Calculated properties

Sc6In2O (No. 225), (1 1 1) surface, slab thickness = 20.5 Å | DFT (r2SCAN) | average distance from each atom to its closest neighbor 2.429 Å | film thickness t from the outermost nuclear positions 18.21 Å | smallest interatomic separation 2.209 Å
La2ZnN2 (No. 139) | DFT (r2SCAN) | DOS near E_F (about ±0.4 eV) 0.327 states/eV per atom
Cr4SnSe8 (R-3m), neutral Se vacancy (site 1 of 2), 26-atom cell | PBEsol+DMFT | largest persistent d-electron local moment in the paramagnet 3.224 μB | largest unscreened (instantaneous) d-shell local moment 3.450 μB
Ga2Al3PAs4 (No. 44), (1 0 0) surface, slab thickness = 8.0 Å | hybrid DFT (HSE06) | IP 5.72 eV
SrCaRu2Ge2 (No. 99), neutral native Ru interstitial, 24-atom host supercell | hybrid DFT (HSE06) | DOS near E_F (about ±0.4 eV) 0.283 states/eV per atom
Lu12AsPS8 (No. 38) | DFT (r2SCAN) | computed bandgap 0.00 eV
IrCu3 (No. 166), (11-20) surface, slab thickness = 5.2 Å | r2SCAN+SOC (remark: doubtful: it includes the strain energy of another functional's geometry) | γ_surf 2.22 J/m^2
HfSn2Se6 (No. 148), 2D form, thickness of 2 layers | mBEEF | CBM depth below vacuum 5.84 eV